* Sn3SiO8 in Cmmm: rigid-ion Morse (force field) volume 11.0 Å³ per atom
* CuPtMo2 in Pmm2: BEEF-vdW average DOS within approximately ±0.2 eV of the Fermi level 0.627 states/eV per atom, average Fermi velocity 3.765 10⁵ m/s
* FrAgHgS2 in I-4m2: r2SCAN meta-GGA formation enthalpy -0.58 eV per atom
* lanthanum yttrium oxide (LaYO3) in P6_3/mmc: HSE06 hybrid DFT computed E_gap 4.89 eV